DFT results

wurtzite magnesium selenide in P6$_3$mc
functional: strained cells' levels (r2SCAN, without spin-orbit coupling)
electrons' deformation potential: 3.3 eV

Ba2ThS4 in Pbam, (110) surface
functional: r2SCAN+rVV10
surface energy: 0.68 J/m²

Al2Te2Se in Cc
functional: r2SCAN+rVV10
magnetic moment: 0.00 μB per atom

Ba2La2Se5 in Cmce
functional: r2SCAN
formation energy: -2.37 eV per atom

cubic BaNbO$_3$
functional: isotropic Eliashberg theory in r2SCAN
superconducting temperature by isotropic Eliashberg theory in r2SCAN, with any correction for spin-orbit coupling: 0.0 K

CFLaN$_2$ in Cmcm
functional: r2SCAN
density: 4.95 g/cm³
energy above competing phases: -18 meV/atom
cohesive energy: 6.30 eV/atom

CdBeSe2 in Pna21
functional: r2SCAN
electronic permittivity by r2SCAN: 6.08

Li4Ba3As4 in Immm
functional: r2SCAN+rVV10
computed least direct gap: 0.30 eV